First-principles data

Q: What does WC give for RbKZnSn [P21/m]?
A: The computed smallest direct gap is 0.559 eV.

Task: estimate the DFT (r2SCAN) result for Al4CdAs4S [R3m, rhombohedral] (biaxially strained by -0.75% in the (0001) plane).
Answer: computed band gap 1.91 eV

Task: estimate the HSE03 result for Rb3CuI2 [Immm].
Answer: computed smallest direct gap 2.554 eV, hole mass (harmonic mean over directions) 1.903 m_e, shear modulus (Hill average) 4.57 GPa, Young's modulus (Hill average) 11.64 GPa, Poisson's ratio (Hill average) 0.273 and longitudinal speed of sound in a polycrystal 2.160 km/s

Q: What does DFT (r2SCAN) give for SrCuAsF [P4/nmm] (remark: without LO-TO splitting)?
A: The highest zone-center phonon is 295 cm⁻¹.